Simulation summary

## Nd₂Fe₂O₃Se₂ [I4/mmm]
r2SCAN results
mean spins with what they induce (Fe): 4 μB

## La2MgAlO6 [R-3]
r2SCAN results
mean spins with what they induce (O): 0.17 μB